First-principles data

Task: estimate the EAM (force field) result for L12 Pd3Pt.
Answer: energy of mixing from Pd and Pt in the Fm-3m structure 21.33 meV/atom